orthorhombic perovskite calcium iridate by r²SCAN => formation energy -1.86 eV per atom
scandium hafnium cadmium boride (Sc5Hf2Cd2B12) in P-3m1 by r²SCAN => formation energy -0.85 eV per atom
half-Heusler YAuSn in F-43m by r²SCAN => formation energy -0.96 eV per atom
mercury zinc beryllium selenide (Hg4Zn3BeSe8) in C2 by r²SCAN+rVV10 => formation energy -0.53 eV per atom
Gd8Ta7ReO32 in C2 by r²SCAN => formation energy -3.39 eV per atom
radium silver sulfide (Ra6AgS5) in P21/m by r²SCAN+rVV10 => formation energy -1.89 eV per atom
Ca3CdZnAs2S2 in R3m by r²SCAN+rVV10 => formation energy -1.49 eV per atom
cubic magnesium hexafluorozirconate by HSEsol => formation energy -3.89 eV per atom
Co2IrPd5Pt2 in P4/mmm by r²SCAN => formation energy 0.00 eV per atom
Ti3CN in P3112 by r²SCAN => formation energy -1.32 eV per atom
MgBe12C5N2 in R-3m by r²SCAN+rVV10 => formation energy -0.53 eV per atom
LiVO2(OH)2 in P21 by r²SCAN+D4 => formation energy -1.95 eV per atom
Sr2SnGe3(PO4)6 in Cm by PBEsol => formation energy -2.27 eV per atom
Sc3B5Bi in P-3m1 by r²SCAN => formation energy -0.77 eV per atom
lithium hafnium nitride (Li9Hf27N32) in R-3m by r²SCAN => formation energy -1.74 eV per atom
Ra4Sr3O2(O2)5 in C2/c by HSE06 => formation energy -1.93 eV per atom
rubidium lanthanum tantalum oxide (Rb3La2Ta3O12) in Ia-3d by HSE06 => formation energy -2.90 eV per atom
Ti8B4C5 in Pmmm, spin-unpolarized by r²SCAN => formation energy -0.99 eV per atom
cesium lanthanum iridium germanide (CsLaIr4Ge4) in P4/nmm by PBEsol => formation energy -0.52 eV per atom
niobium gold carbide (Nb2Au2C) in P-3m1 by r²SCAN => formation energy -0.37 eV per atom
lithium aluminate in C2/c by HSE06 => formation energy -2.82 eV per atom [expt.: LiAlO2 (phase not stated): formation enthalpy = -1188.7 kJ/mol, or -3.0799 eV/atom (298 K)]
KLaCo3Ge3 in P4/nmm by r²SCAN+rVV10 => formation energy -0.34 eV per atom
yttrium gallium germanide (Y2GaGe) in Cmcm by r²SCAN => formation energy -0.80 eV per atom
thorium hafnium tantalum nitride (ThHfTa2N6) in Pmc21 by r²SCAN => formation energy -1.57 eV per atom
magnesium cobalt nickel silicide (MgCoNi12Si11) in Pmm2 by r²SCAN => formation energy -0.37 eV per atom
Al2O3 in P63/mmc by r²SCAN => formation energy -3.21 eV per atom [expt.: Al2O3 (corundum, R-3c): formation enthalpy = -1675.7 kJ/mol, or -3.4735 eV/atom (single crystal, 298.15 K, combustion calorimetry)]
barium vanadium carbide (BaV4C4) in P-42m by r²SCAN => formation energy -0.33 eV per atom
antiperovskite Ca3SbN by r²SCAN => formation energy -1.30 eV per atom
intermetallic Pt4Cu5Zn in P4/m by r²SCAN => formation energy -0.24 eV per atom
AlSi4C4N in P3m1 by r²SCAN => formation energy -0.54 eV per atom
Ba24In15SbP32 in P1 by r²SCAN => formation energy -1.00 eV per atom
Ti6Sn2O in I4/mmm by r²SCAN => formation energy -0.88 eV per atom